r2SCAN run on LiMn3AlO8 (R-3m, no. 166), (01-12) facet finished: surface energy = 0.96 J/m2
r2SCAN run on Pt2Cd2In3 (Cmc21) finished: volume = 22.8 Å³/atom
r2SCAN run on La4CoC3 (Pm-3m, no. 221) finished: density = 6.55 g/cm³, energy above competing phases = 536 meV/atom, cohesive energy = 5.12 eV/atom, states at Fermi level = 0.57 per eV per atom
r2SCAN run on Ca2MnRuO6 (P21/c), (11-2) surface finished: surface energy = 1.31 J/m2
r2SCAN run on AuSn5Ge (P3m1, no. 156) finished: volume = 29.8 Å³/atom
r2SCAN run on Ca3WInAs5 (Cm, no. 8) finished: volume = 24.9 Å³/atom
r2SCAN run on Mn3Co2Ge5 (Pmmm, no. 47) finished: formation energy = 0.06 eV/atom
r2SCAN run on Sr7Ru8O24 (P4/mmm, no. 123) (remark: the magnetic order is undecided) finished: largest atomic moment = 1.20 μB, magnetisation = 0.44 T, size of the spin polarisation at Fermi level = 100 %
r2SCAN run on ScZr2Be3Si3 (P-62m) finished: shear modulus = 114 GPa, Young's modulus = 265 GPa
r2SCAN run on WTc3C2 (P-6m2, no. 187), (10-11) facet finished: surface energy = 3.28 J/m2
r2SCAN run on Co2Sn2Ge (Cmcm, no. 63) finished: formation energy = 0.14 eV/atom
PET-MAD, on structures that it relaxed and DFT didn't run on NiP (Pbca, no. 61), (001) facet (remark: on (001), next to P) finished: energy of H2's fragments side by side by a learned potential, which relaxed the structures = -0.44 eV
r2SCAN+rVV10 run on TlGaAs2 (I-42d, no. 122) finished: calculated band gap = 0.00 eV
r2SCAN run on TiTaCr (P4/nmm, no. 129) finished: density = 9.75 g/cm³, energy above competing phases = 136 meV/atom, cohesive energy = 5.24 eV/atom, states at Fermi level = 0.89 per eV per atom
r2SCAN+rVV10 run on ZrSnSiO6 (Cccm, no. 66) finished: net magnetic moment = 0.00 μB/atom
r2SCAN run on Mn2TlAs2 (I4/mmm, no. 139) finished: bulk modulus = 34 GPa
r2SCAN+rVV10 run on Ag2TiNbS4 (P63/mmc) finished: volume = 18.1 Å³/atom
r2SCAN run on Al2MoO6 (Pbcn, no. 60) finished: density = 4.80 g/cm³, energy above competing phases = 64 meV/atom, cohesive energy = 6.03 eV/atom
HSE06 run on NaC4O3N2H4Br (C2/c) finished: calculated least direct gap = 4.44 eV
r2SCAN+U run on Ni2FeInMo2O8 (Pmma, no. 51) finished: calculated band gap = 1.71 eV
r2SCAN run on YInN2 (P3m1) finished: density = 6.35 g/cm³, energy above competing phases = 28 meV/atom, cohesive energy = 5.03 eV/atom, states at Fermi level = 0.09 per eV per atom
G₀W₀@HSE06 with spin-orbit coupling run on Mg3SnO (Pm-3m), start: HSE06 finished: margin of the class by G0W0 = 0.52 eV, inversion energy by G0W0 (negative if inverted) = -0.52 eV, lasting inversion energy by G0W0 = -0.52 eV
r2SCAN+rVV10 run on MgZnScAlSe5 (R3m, no. 160), (0001) facet (remark: may be polar) finished: surface energy = 0.43 J/m2
r2SCAN run on CuGe2O5 (P2/m) finished: density = 6.23 g/cm³, energy above competing phases = 26 meV/atom, cohesive energy = 4.76 eV/atom
r2SCAN+rVV10 run on PtSi2P4 (P2/m, no. 10) finished: volume = 19.1 Å³/atom
r2SCAN run on Sc2Ga3N5 (Cmc2_1, no. 36) finished: volume = 12.5 Å³/atom
r2SCAN run on Mg8Co3Cu5Sb8 (R3m, no. 160) finished: shear modulus = 48 GPa, Young's modulus = 118 GPa
r2SCAN run on Li4AgNiO3 (P4/mmm) finished: density = 4.33 g/cm³, energy above competing phases = 177 meV/atom, cohesive energy = 3.90 eV/atom, states at Fermi level = 0.17 per eV per atom
r2SCAN run on Co4Zn (I4/m, no. 87) finished: net magnetic moment = 1.39 μB/atom
r2SCAN run on FeGaB (P2/c, no. 13) (remark: the magnetic order is undecided) finished: largest atomic moment = 2.10 μB, magnetisation = 0.65 T, size of the spin polarisation at Fermi level = 38 %, lead of parallel spins over the best other order = 0.0 meV per magnetic atom
r2SCAN+rVV10 run on CoBTe3 (P-3m1) finished: formation energy = -0.02 eV/atom
r2SCAN+rVV10 run on ScSn3Bi5 (P3m1) finished: volume = 33.7 Å³/atom